First-principles data

Q: What does r²SCAN+rVV10 give for melt-quenched amorphous silicon-selenium-sulfur (21 at.% Si, 21 at.% Se and 58 at.% S) (remark: a learned potential made the glass; this method failed its lab check; its conductivities tend to be low)?
A: The Allen–Feldman thermal conductivity κAF at T = 100 K is 0.132 W m⁻¹ K⁻¹, the Allen–Feldman thermal conductivity κAF at T = 150 K is 0.146 W m⁻¹ K⁻¹, the Allen–Feldman thermal conductivity κAF at T = 200 K is 0.154 W m⁻¹ K⁻¹, the Allen–Feldman thermal conductivity κAF at T = 250 K is 0.160 W m⁻¹ K⁻¹, the Allen–Feldman thermal conductivity κAF at T = 400 K is 0.168 W m⁻¹ K⁻¹ and the Allen–Feldman thermal conductivity κAF at T = 500 K is 0.170 W m⁻¹ K⁻¹.

Task: estimate the r²SCAN+rVV10 result for melt-quenched amorphous Si₀.₄₉₅C₀.₅₀₅:H (7 at.% H, density 2.418 g/cm³) (remark: a learned potential made the glass; the glass is under strong stress; this method failed its lab check; its conductivities tend to be low).
Answer: Allen–Feldman thermal conductivity κAF at T = 600 K 1.31 W m⁻¹ K⁻¹

Task: estimate the r²SCAN+rVV10 result for amorphous Al50Si50 oxide (remark: a learned potential made the glass; this method failed its lab check; its conductivities tend to be low).
Answer: Allen–Feldman thermal conductivity κAF at T = 600 K 1.23 W m⁻¹ K⁻¹

Task: estimate the r²SCAN+rVV10 result for melt-quenched amorphous Al₂₇.₅Hf₁₂.₄O₄₈.₁N₁₂ (remark: a learned potential made the glass; this method failed its lab check; its conductivities tend to be low).
Answer: Allen–Feldman thermal conductivity κAF at T = 100 K 0.379 W m⁻¹ K⁻¹, Allen–Feldman thermal conductivity κAF at T = 150 K 0.586 W m⁻¹ K⁻¹, Allen–Feldman thermal conductivity κAF at T = 200 K 0.755 W m⁻¹ K⁻¹, Allen–Feldman thermal conductivity κAF at T = 250 K 0.885 W m⁻¹ K⁻¹, Allen–Feldman thermal conductivity κAF at T = 400 K 1.11 W m⁻¹ K⁻¹ and Allen–Feldman thermal conductivity κAF at T = 500 K 1.18 W m⁻¹ K⁻¹

Q: What does r²SCAN+rVV10 give for melt-quenched amorphous Ga/W-doped ZnO (12 cation % Ga and 10 cation % W) (remark: a learned potential made the glass; this method failed its lab check; its conductivities tend to be low)?
A: The Allen–Feldman thermal conductivity κAF at T = 100 K is 0.437 W m⁻¹ K⁻¹, the Allen–Feldman thermal conductivity κAF at T = 150 K is 0.555 W m⁻¹ K⁻¹, the Allen–Feldman thermal conductivity κAF at T = 200 K is 0.632 W m⁻¹ K⁻¹, the Allen–Feldman thermal conductivity κAF at T = 250 K is 0.685 W m⁻¹ K⁻¹, the Allen–Feldman thermal conductivity κAF at T = 400 K is 0.765 W m⁻¹ K⁻¹ and the Allen–Feldman thermal conductivity κAF at T = 500 K is 0.790 W m⁻¹ K⁻¹.

Task: estimate the r²SCAN+rVV10 result for melt-quenched amorphous Si₀.₂₉₂C₀.₇₀₈:H (28 at.% H, density 2.037 g/cm³) (remark: a learned potential made the glass; the alloy has partly unmixed; this method failed its lab check; its conductivities tend to be low).
Answer: Allen–Feldman thermal conductivity κAF at T = 100 K 0.336 W m⁻¹ K⁻¹, Allen–Feldman thermal conductivity κAF at T = 150 K 0.501 W m⁻¹ K⁻¹, Allen–Feldman thermal conductivity κAF at T = 200 K 0.619 W m⁻¹ K⁻¹, Allen–Feldman thermal conductivity κAF at T = 250 K 0.702 W m⁻¹ K⁻¹, Allen–Feldman thermal conductivity κAF at T = 400 K 0.838 W m⁻¹ K⁻¹ and Allen–Feldman thermal conductivity κAF at T = 500 K 0.883 W m⁻¹ K⁻¹

Q: What does r²SCAN+rVV10 give for melt-quenched amorphous Ta-Bi-Ge-O (cation ratio Ta:Bi:Ge = 50:45:5) (remark: a learned potential made the glass; this method failed its lab check; its conductivities tend to be low)?
A: The Allen–Feldman thermal conductivity κAF at T = 600 K is 0.661 W m⁻¹ K⁻¹.

Task: estimate the r²SCAN+rVV10 result for melt-quenched amorphous Si-La-Hf-O (cation ratio Si:La:Hf = 53:30:17) (remark: a learned potential made the glass; this method failed its lab check; its conductivities tend to be low).
Answer: Allen–Feldman thermal conductivity κAF at T = 600 K 0.691 W m⁻¹ K⁻¹